DFT results

At the r2SCAN+D3(BJ) level, Cs2NaAlBr6 (cesium sodium aluminum bromide) [Fm-3m] shows a calculated band gap Eg of 3.32 eV. At the DD-RSH-CAM level, BeCdZn2S4 [Cm] shows a calculated band gap Eg of 3.81 eV. At the GGA-PBEsol level, Al2As2P3Sb3 [Imm2] shows a calculated band gap Eg of 0.00 eV. At the r²SCAN level, the Mg-Ta-Pt compound MgTaPt6 [Cmmm] shows a calculated band gap Eg of 0.00 eV. At the HSE12s+SOC level, Co2Ge2Si [P-3m1] shows a calculated band gap Eg of 0.00 eV. At the HSEsol level, the Ta-W-V compound Ta4WV [P4/mmm] shows a calculated band gap Eg of 0.00 eV. At the HSE level, Ba4OP2 [Cmce] (under biaxial strain of +1% in the (001) plane, other dimensions fixed) shows a calculated band gap Eg of 1.63 eV. According to PBE0, AsBi2SbSr4Zn2 [Cm] has a calculated band gap Eg of 1.23 eV.